| Compound | Space group | Method | Result |
|---|---|---|---|
| triclinic MnRhVSe$_4$ | P1 | r²SCAN | V-site V$_{zz}$ -5.14 ×10²¹ V/m²; quadrupole asymmetry parameter for vanadium 0.52; V quadrupolar coupling magnitude 6.47 MHz; V NQR frequency ν$_{NQR}$ (highest line) 1.35 MHz |
| orthorhombic Ca$_3$Ni$_2$Zn$_9$ | Immm | r²SCAN | Ni-site V$_{zz}$ 2.09 ×10²¹ V/m²; quadrupole asymmetry parameter for nickel 0.93; Ni quadrupolar coupling magnitude 8.20 MHz; Ni NQR frequency ν$_{NQR}$ (highest line) 4.65 MHz |
| monoclinic UO$_2$Br$_2$·3H$_2$O | P2$_1$/c | r2SCAN+rVV10 | U-site V$_{zz}$ 91.0 ×10²¹ V/m²; quadrupole asymmetry parameter for uranium 0.16 |
| orthorhombic SrY$_2$GeN$_4$ | Cmcm | r²SCAN | Ge-site V$_{zz}$ -12.1 ×10²¹ V/m²; quadrupole asymmetry parameter for germanium 0.28; Ge quadrupolar coupling magnitude 57.2 MHz; Ge NQR frequency ν$_{NQR}$ (highest line) 9.47 MHz |
| Nb$_6$Ni$_{16}$Si$_7$ G phase | - | r²SCAN | Nb-site V$_{zz}$ 5.14 ×10²¹ V/m²; quadrupole asymmetry parameter for niobium 0.00; Nb quadrupolar coupling magnitude 39.8 MHz; Nb NQR frequency ν$_{NQR}$ (highest line) 6.63 MHz |
| NaPbInTe3 | P21/m | r2SCAN+rVV10 | In-site V$_{zz}$ -9.26 ×10²¹ V/m²; quadrupole asymmetry parameter for indium 0.23; In quadrupolar coupling magnitude 173 MHz; In NQR frequency ν$_{NQR}$ (highest line) 28.7 MHz |
| orthorhombic PuTcB$_4$ | Pbam | r²SCAN | Tc-site V$_{zz}$ 1.75 ×10²¹ V/m²; quadrupole asymmetry parameter for technetium 0.87; Tc quadrupolar coupling magnitude 5.47 MHz; Tc NQR frequency ν$_{NQR}$ (highest line) 0.853 MHz |
| Sc2Fe3Ru | R-3m | r²SCAN | Ru-site V$_{zz}$ -6.36 ×10²¹ V/m²; quadrupole asymmetry parameter for ruthenium 0.00; Ru quadrupolar coupling magnitude 70.8 MHz; Ru NQR frequency ν$_{NQR}$ (highest line) 21.2 MHz |